Formula & Symmetry & System & Functional & Remark & Result \\
\hline
tetragonal CrAu$_{8}$ & I4/mmm & (110) slab, 12.2 Å film & hybrid DFT (HSE06) & doubtful: it includes the strain energy of another functional's geometry & surface energy 0.91 J/m² \\
tetragonal Sc$_{2}$RhPd & P4/mmm & - & DFT (r2SCAN) & - & energy of formation -1.00 eV per atom \\